At the rev-vdW-DF2 level, an ordered monolayer of the sulfonic acid C6H6O3S (R-SO3H → RSO3* + H*, R = phenyl, H* on a surface anion) on bare MgO(100) (4.55 molecules per nm², 2 per cell) shows a mean number of bonds to the surface of 2.5 per molecule and a mean bond length from the molecule's O to the surface's Mg of 2.19 Å.
At the rev-vdW-DF2 level, an ordered monolayer of the phosphonic acid C7H9O3P (R-PO(OH)2 → RPO3H* + ½ H2, R = benzyl) on bare Mo(110) substrate (molecular coverage 4.09 nm⁻², 2 per periodic cell) shows a mean number of bonds to the surface of 3 per molecule and a mean bond length from the molecule's O to the surface's Mo of 2.25 Å.